Task: estimate the DFT (PBEsol) result for a random distribution of interstitial fluorine in Ta [Im-3m] (3.0 defects per 100 lattice sites).
Answer: typical F–F nearest-neighbor distance 4.12 Å, typical nearest-neighbor distance from F to Ta 2.06 Å and typical Ta–Ta nearest-neighbor distance 2.79 Å

Task: estimate the DFT (PBEsol) result for randomly placed F atoms on Si sites in TiSi2 [Fddd] (2.9 per 100 lattice sites, or 4% of the Si sites).
Answer: typical F–F nearest-neighbor distance 4.77 Å, typical nearest-neighbor distance from F to Ti 2.15 Å, typical nearest-neighbor distance from F to Si 2.65 Å, typical Ti–Ti nearest-neighbor distance 3.14 Å, typical nearest-neighbor distance from Ti to Si 2.53 Å and typical Si–Si nearest-neighbor distance 2.50 Å